NiCo6Ge in P-6m2, +0.75% biaxial strain in the (0001) plane
functional: PBEsol
volume per atom: 10.8 A^3/atom

La2Zr2S7 in Fd-3m
functional: SevenNet-0 (machine-learned potential)
arithmetic mean of the Voigt and Reuss shear moduli: 24.09 GPa
VRH Young's modulus: 65.18 GPa
elastic stiffness coefficient c11: 114.8 GPa
elastic stiffness coefficient c12: 53.27 GPa
elastic stiffness coefficient c44: 20.44 GPa
Hill-averaged Poisson ratio: 0.353